Simulation summary

When Mg on Ga's site next to interstitial F in wurtzite GaN (P63mc) (charge 0, Cs symmetry, local vibrational mode: the highest of 6, mainly a stretch of N-F) is calculated with PBEsol at r²SCAN's lattice, the harmonic wavenumber ν̃ is 760 1/cm.